## F- and NH-containing amorphous Si3N4 after atomic rearrangement, one impact of a neutral 15 eV Ar atom, incident along the normal, aimed at a point 0.1 Å from the middle of the widest gap between the top atoms, trajectory axis 0.24 Å from H sitting 1.7 Å below the top and 0.37 Å from N sitting 2.5 Å below the top, slab temperature 0 K, depth below the host's uppermost atom (above it counts as negative)
r2SCAN molecular dynamics results
remark: one trajectory, not a mean; a learned potential made the glass
r(projectile–nearest atom) at t = 57.1 fs: 2.52 Å
r(projectile–nearest atom) at t = 79.5 fs: 2.02 Å
r(projectile–nearest atom) at t = 117.5 fs: 2.24 Å
r(projectile–nearest atom) at t = 172.4 fs: 2.19 Å
r(projectile–nearest atom) at t = 195 fs: 2.50 Å
r(projectile–nearest atom) at t = 237.7 fs: 3.26 Å

## p(2×2)-reconstructed clean Si(100) with buckled dimers, one impact of a neutral 25 eV Ar atom, angle of incidence 75° (normal = 0°), 1.56 Å from Si at the top and 1.55 Å from Si 0.7 Å below the top, 0 K, depth below the topmost host atom, negative for positions above it
r2SCAN molecular dynamics results
remark: one trajectory, not a mean
r(projectile–nearest atom) at t = 36.7 fs: 2.85 Å
r(projectile–nearest atom) at t = 42.7 fs: 2.36 Å
r(projectile–nearest atom) at t = 52.7 fs: 1.93 Å
r(projectile–nearest atom) at t = 74.8 fs: 3.00 Å
r(projectile–nearest atom) at t = 108.2 fs: 2.80 Å
r(projectile–nearest atom) at t = 141.3 fs: 3.68 Å

## adsorbate-free TiN(100), one impact of a neutral 15 eV Ar atom, 0° incidence (along the surface normal), flight line 1.08 Å from N at the top and 1.12 Å from Ti 0.2 Å beneath the top, slab temperature 0 K, depth = distance below the highest host atom, negative if above
r2SCAN molecular dynamics results
remark: one trajectory, not a mean
r(projectile–nearest atom) at t = 61.5 fs: 2.35 Å
r(projectile–nearest atom) at t = 81.2 fs: 2.51 Å
r(projectile–nearest atom) at t = 98 fs: 3.01 Å
r(projectile–nearest atom) at t = 112 fs: 3.43 Å
r(projectile–nearest atom) at t = 126.1 fs: 3.74 Å
r(projectile–nearest atom) at t = 140.1 fs: 4.06 Å

## HfO2(-111) (monoclinic, clean surface), one impact of a neutral 25 eV He atom, normal impact, in-plane distance from the aim point 0.80 Å for O (depth 1.2 Å) and 1.59 Å for Hf (depth 1.2 Å), sample at 0 K, depths referenced to the topmost host atom, negative outward
r2SCAN molecular dynamics results
remark: one trajectory, not a mean
r(projectile–nearest atom) at t = 13.1 fs: 1.60 Å
r(projectile–nearest atom) at t = 15.2 fs: 1.78 Å
r(projectile–nearest atom) at t = 26 fs: 1.18 Å
r(projectile–nearest atom) at t = 41.7 fs: 1.32 Å
r(projectile–nearest atom) at t = 85.3 fs: 1.54 Å
r(projectile–nearest atom) at t = 179.6 fs: 1.86 Å